DFT results

amorphous In-Ga-Zn-O (In:Ga:Zn = 1:1:2), O atom (bonded to 2 In, 1 Ga and 1 Zn; 2.78 Å from the defect) at an O vacancy holding one H (charge +1; as H on metal; the missing O was bonded to 1 In, 1 Ga and 2 Zn; nearest metals Zn at 1.6 Å, In at 2.0 Å, Ga at 2.5 Å, Zn at 3.1 Å and Zn at 3.3 Å) by r²SCAN (remark: not checked against measurements; a learned potential made the glass; includes a lasting rearrangement of the glass; without the cell's charged background, about 0.2 eV higher per unit of positive charge; with the core hole its sign may differ) → initial-state oxygen 1s core-electron binding energy minus its mean value in the film without defects -0.13 eV, initial-state contribution to the O 1s binding energy shift, referenced to the same atom with no defect present 0.19 eV
amorphous InGaZnO4 of low density (5.53 g/cm³), O atom (neighbours Zn at 1.93 Å (which has 4 O), Zn at 2.01 Å (4 O), In at 2.17 Å (5 O), In at 2.43 Å (5 O)), defect-free, quenched sample 1 by r²SCAN (remark: not checked against measurements; a learned potential made the glass) → initial-state oxygen 1s core-electron binding energy minus its mean value in the film without defects 0.18 eV
amorphous In-Ga-Zn-O (In:Ga:Zn = 2:1:1), O atom (bonded to 2 In and 1 Ga; 2.72 Å from the defect) at an O vacancy holding one H (charge -1; as H on metal; the missing O was bonded to 2 Ga and 1 Zn; nearest metals Ga at 1.7 Å, Ga at 1.9 Å, Zn at 2.4 Å, Ga at 2.6 Å and Ga at 3.7 Å) by r²SCAN (remark: not checked against measurements; a learned potential made the glass; the structure isn't a minimum in HSE06; metals trap two of the electrons, and in HSE06 such forms are almost never as stable as charge +1; without the cell's charged background, about 0.2 eV higher per unit of positive charge; with the core hole its sign may differ) → initial-state oxygen 1s core-electron binding energy minus its mean value in the film without defects -0.15 eV, initial-state contribution to the O 1s binding energy shift, referenced to the same atom with no defect present 0.05 eV
amorphous In-Ga-Zn-O (In:Ga:Zn = 4:2:3), O atom (bonded to 3 In and 1 Ga; 2.78 Å from the defect) at an O vacancy holding one H (charge +1; as H on metal; the missing O was bonded to 3 In and 1 Zn; nearest metals In at 2.1 Å, In at 2.3 Å, Zn at 2.3 Å, In at 2.4 Å and Zn at 3.2 Å) by r²SCAN (remark: not checked against measurements; a learned potential made the glass; without the cell's charged background, about 0.2 eV higher per unit of positive charge; with the core hole its sign may differ) → initial-state oxygen 1s core-electron binding energy minus its mean value in the film without defects 0.37 eV, initial-state contribution to the O 1s binding energy shift, referenced to the same atom with no defect present 0.24 eV
amorphous In-Ga-Zn oxide (In:Ga:Zn = 2:1:2), O atom (bonded to 3 In and 1 Zn; 3.25 Å from the defect) at interstitial H (charge +1; as a hydroxyl; nearest metals In at 2.6 Å, In at 2.7 Å, Zn at 2.7 Å, Zn at 2.8 Å and Zn at 3.0 Å) by r²SCAN (remark: not checked against measurements; a learned potential made the glass; without the cell's charged background, about 0.2 eV higher per unit of positive charge; with the core hole its sign may differ) → initial-state oxygen 1s core-electron binding energy minus its mean value in the film without defects 0.00 eV, initial-state contribution to the O 1s binding energy shift, referenced to the same atom with no defect present 0.08 eV
amorphous In-Ga-Zn-O (In:Ga:Zn = 1:3:2), O atom (bonded to 1 Ga and 2 Zn; 2.99 Å from the defect) at an O vacancy holding one H (charge +1; as H on metal; the missing O was bonded to 2 Ga and 1 Zn; nearest metals Ga at 1.9 Å, Zn at 1.9 Å, Ga at 2.4 Å, Ga at 3.7 Å and Zn at 3.9 Å) by r²SCAN (remark: not checked against measurements; a learned potential made the glass; without the cell's charged background, about 0.2 eV higher per unit of positive charge; with the core hole its sign may differ) → initial-state oxygen 1s core-electron binding energy minus its mean value in the film without defects -0.50 eV, initial-state contribution to the O 1s binding energy shift, referenced to the same atom with no defect present 0.21 eV
Ga2O3 with an amorphous structure, O atom (bonded to 3 Ga; 3.19 Å from the defect) at interstitial H (charge -1; as a hydroxyl; nearest metals Ga at 2.4 Å, Ga at 2.7 Å, Ga at 3.6 Å, Ga at 3.7 Å and Ga at 3.7 Å) by r²SCAN (remark: not checked against measurements; a learned potential made the glass; metals trap two of the electrons, and in HSE06 such forms are almost never as stable as charge +1; without the cell's charged background, about 0.2 eV higher per unit of positive charge; with the core hole its sign may differ) → initial-state oxygen 1s core-electron binding energy minus its mean value in the film without defects -0.05 eV, initial-state contribution to the O 1s binding energy shift, referenced to the same atom with no defect present 0.14 eV
amorphous indium zinc oxide with an atomic In:Zn ratio of 1:3, O atom (bonded to 1 In and 3 Zn; 1.64 Å from the defect) at interstitial H (charge +1; as a hydroxyl; nearest metals Zn at 2.1 Å, Zn at 2.4 Å, In at 2.6 Å, In at 2.7 Å and Zn at 2.7 Å) by r²SCAN (remark: not checked against measurements; a learned potential made the glass; includes a lasting rearrangement of the glass; without the cell's charged background, about 0.2 eV higher per unit of positive charge; with the core hole its sign may differ) → initial-state oxygen 1s core-electron binding energy minus its mean value in the film without defects -0.16 eV, initial-state contribution to the O 1s binding energy shift, referenced to the same atom with no defect present 0.11 eV